- Ti₂AlSi₂ in Pmmn: r²SCAN bulk modulus 137 GPa
- P21/c MoO2(010) on P63/mmc MoTe2(0001): r2SCAN+rVV10 (remark: this method failed a lab check: work of separation) work of separation 0.286 J/m²
- Ir(100) [Fm3̄m]/TmTl(100) [Pm3̄m], fit 3: r2SCAN+rVV10 work of separation 5.57 J/m², shortest distance across 2.84 Å, contact potential 2.27 eV
- V₅Si₃(101) [I4/mcm]/4H SiC(101̄0): r2SCAN+rVV10 (remark: this method failed a lab check: work of separation) work of separation 3.68 J/m²
- Fm-3m Au(111) on P-3m1 SrMg2N2(0001): r2SCAN+rVV10 shortest distance across 2.47 Å, interface dipole 2.29 eV
- Ti₃P in Cmcm, (130)-oriented surface: PBEsol work function 4.1 eV
- 4H-SiC–a-Ba₀.₈Sc₀.₂O₁.₁ interface: dielectric-dependent PBE0 (remark: a learned potential made the glass) theoretical insulator gap 4.36 eV
- YPa₂C₃ in I4/mmm: r²SCAN theoretical band gap 0.0 eV
- ZnPdF₆(011̄2) [R3̄]/ZnSnF₆(011̄2) [R3̄]: r2SCAN+rVV10 work of separation 1.08 J/m², shortest distance across 1.98 Å, interface dipole -0.0834 eV
- Y3Si5 on InGaAs2(001): r²SCAN interface energy 0.00390 J/m²
- Im-3m Mo(110) on I41/amd HfSiO4(110): r2SCAN+rVV10 with HSE06 band edges (remark: this method failed a lab check: a barrier's change between two metals on one substrate) electron barrier 2.41 eV, hole barrier 4.88 eV
- Ge₃N₄(101̄0) [P31c] covered by Fe(110) [Im3̄m]: r2SCAN+rVV10 with HSE06 band edges (remark: this method failed a lab check: a barrier's change between two metals on one substrate) electron barrier 1.36 eV, hole barrier 2.46 eV